First-principles data

rev-vdW-DF2 run on (101) surface of α-cristobalite SiO2 with 4.9 Q³ silanols/nm², band of the Si-O stretch of O bonded to Ru and Si (mixed with the bend of CH bonded to two C and Ru; C-C stretch of CH bonded to two C and Ru; 2 modes per cell) at the reacting site before the step O-Ru(C5H5)* + H2O → O-Ru(OH)* + CpH (earlier: RuCp2 binds at O-H and loses Cp as CpH), supercell cross-section 1.6 nm² (remark: not checked against measurements) finished: per-cell infrared absorption intensity for light polarized normal to the surface = 77 km/mol